Calculated properties

[HSE06 on r2SCAN geometries] amorphous InGaZnO₄ quenched at 270 K/ps, O atom (bonded to 1 In and 2 Ga at 1.93 to 2.18 Å), no defects, quench #1 (remark: such values missed their lab check; a learned potential made the glass): ¹⁷O quadrupolar coupling constant C_Q = 4.50 MHz
[transition-state theory on optB88-vdW//r2SCAN+rVV10] methylated amorphous SiO2 (a model of SiOCH), with 2.8 Si-CH3 and 1.4 OH per nm², reaction [C4H10O3P]* + Ru(PhEt)(Et-chd) → [C4H10O3P]Ru(PhEt)* + Et-chd (Ru(PhEt)(Et-chd) = (1-ethyl-1,4-cyclohexadiene)(ethylbenzene)ruthenium) at a full inhibitor layer of butylphosphonic acid (bound by BuPO3H2 + OH* → PC4H10O3* + H2O; 0.7 per nm²), 1.45 nm² cell, gas at 10 Pa (remark: not checked against measurements; from a constrained structure, not a true saddle; one patch of a glass that a learned potential made; the constraint may raise the top; the products lie above the transition state; the slab may have a lower form; with estimated vibrations): lg(k/s⁻¹) for the reaction starting from the adsorbed state, 250 °C = -14.5